First-principles data

Q: What does PBE0-D3(BJ)//ωB97X-D3(BJ) give for gaseous CoBr2 (name: cobalt dibromide) (remark: not checked against measurements)?
A: The ionization energy without geometry relaxation is 10.01 eV, the vertical first electron affinity is 2.49 eV, the adiabatic electron affinity EA_ad is 2.54 eV and the vertical photodetachment energy of the anion is 2.65 eV.

Q: What does ωB97M-V//ωB97X-D3(BJ) give for gaseous IrBr (name: iridium monobromide) (remark: not checked against measurements)?
A: The ionization energy without geometry relaxation is 8.92 eV and the adiabatic ionisation potential (AIP) is 8.90 eV.

Q: What does CCSD(T)//ωB97X-D3(BJ) give for gaseous Zn(NHtBu) (name: (tert-butylamido)zinc) (remark: not checked against measurements; spin-contaminated)?
A: The ionization energy without geometry relaxation is 7.61 eV.

Task: estimate the B2GP-PLYP-D3(BJ)//ωB97X-D3(BJ) result for gaseous Mg(NMe2)(OH) (name: (dimethylamido)(hydroxo)magnesium) (remark: not checked against measurements).
Answer: ionization energy without geometry relaxation 7.57 eV, adiabatic electron affinity EA_ad 0.38 eV and vertical photodetachment energy of the anion 1.00 eV

Task: estimate the PBE0-D3(BJ)//ωB97X-D3(BJ) result for gaseous SbMe3 (name: trimethylantimony) (remark: not checked against measurements).
Answer: ionization energy without geometry relaxation 8.30 eV and adiabatic ionisation potential (AIP) 7.78 eV

Q: What does CCSD(T)//ωB97X-D3(BJ) give for gaseous NbI (name: niobium monoiodide) (remark: not checked against measurements)?
A: The ionization energy without geometry relaxation is 7.00 eV and the adiabatic ionisation potential (AIP) is 6.96 eV.

Q: What does CCSD(T)//ωB97X-D3(BJ) give for gaseous SnHMe (name: hydrido(methyl)tin) (remark: not checked against measurements)?
A: The ionization energy without geometry relaxation is 8.48 eV, the adiabatic ionisation energy to the rearranged cation is 7.22 eV, the vertical first electron affinity is 0.88 eV, the adiabatic electron affinity EA_ad is 0.95 eV and the vertical photodetachment energy of the anion is 0.95 eV.

Task: estimate the r2SCAN-D4//ωB97X-D3(BJ) result for gaseous ZnH2 (name: zinc dihydride) (remark: not checked against measurements).
Answer: ionization energy without geometry relaxation 10.68 eV and adiabatic ionisation potential (AIP) 10.46 eV

Q: What does B2GP-PLYP-D3(BJ)//ωB97X-D3(BJ) give for gaseous InH(NH3) (name: amminehydridoindium) (remark: not checked against measurements)?
A: The ionization energy without geometry relaxation is 7.09 eV, the adiabatic ionisation potential (AIP) is 6.90 eV, the AEA (anion consists of loosely bound fragments) is 0.03 eV and the vertical detachment energy (VDE) of the anion as a loosely bound fragment complex is 0.35 eV.

Task: estimate the ωB97M-V//ωB97X-D3(BJ) result for gaseous AlMe3(thf) (name: trimethyl(tetrahydrofuran)aluminium) (remark: not checked against measurements).
Answer: ionization energy without geometry relaxation 8.76 eV and adiabatic ionisation potential (AIP) 7.67 eV

Q: What does r2SCAN-D4//ωB97X-D3(BJ) give for gaseous Ru(NH3) (name: ammineruthenium) (remark: not checked against measurements; a ground state's spin is unsure)?
A: The ionization energy without geometry relaxation is 5.97 eV, the adiabatic ionisation potential (AIP) is 5.80 eV, the vertical first electron affinity is 0.50 eV and the AEA (anion consists of loosely bound fragments) is 0.64 eV.

Q: What does B2GP-PLYP-D3(BJ)//ωB97X-D3(BJ) give for gaseous GeF4(thf) (name: tetrafluoro(tetrahydrofuran)germanium) (remark: not checked against measurements)?
A: The ionization energy without geometry relaxation is 11.44 eV, the adiabatic ionisation energy (cation relaxes to weakly associated fragments) is 9.74 eV, the AEA (anion consists of loosely bound fragments) is 1.10 eV and the vertical detachment energy (VDE) of the anion as a loosely bound fragment complex is 3.97 eV.

Q: What does r2SCAN-D4//ωB97X-D3(BJ) give for gaseous GeMe3(NCO) (name: (isocyanato)trimethylgermane) (remark: not checked against measurements)?
A: The ionization energy without geometry relaxation is 9.50 eV and the adiabatic ionisation potential (AIP) is 9.16 eV.

Q: What does B2GP-PLYP-D3(BJ)//ωB97X-D3(BJ) give for gaseous SiH3Cl (name: chlorosilane)?
A: The ionization energy without geometry relaxation is 11.67 eV and the adiabatic ionisation potential (AIP) is 11.20 eV.

Task: estimate the r2SCAN-D4//ωB97X-D3(BJ) result for gaseous GeMe3 (name: trimethylgermanium) (remark: not checked against measurements).
Answer: ionization energy without geometry relaxation 7.34 eV, adiabatic ionisation potential (AIP) 6.36 eV, vertical first electron affinity 0.42 eV, adiabatic electron affinity EA_ad 1.13 eV and vertical photodetachment energy of the anion 1.63 eV

Q: What does r2SCAN-D4//ωB97X-D3(BJ) give for gaseous WPhCl5 (name: pentachloro(phenyl)tungsten) (remark: not checked against measurements)?
A: The ionization energy without geometry relaxation is 8.88 eV, the adiabatic ionisation potential (AIP) is 8.48 eV, the vertical first electron affinity is 3.36 eV, the adiabatic electron affinity EA_ad is 3.65 eV and the vertical photodetachment energy of the anion is 3.71 eV.